DFT results

With DFT-PBEsol, we obtain for ordered Si0.5Sn0.5 in R3m (under biaxial strain of -1.5% in the (0001) plane) (remark: doubtful) an energy relative to the unstrained cell of 4.536 meV/atom.
With SevenNet-0 (machine-learned potential), we obtain for ordered HgSe0.4Te0.6 in C2 (under biaxial strain of -3% in the (001) plane) an energy relative to the unstrained cell of 5.934 meV/atom and a mean in-plane stress, positive in tension of -0.914 GPa.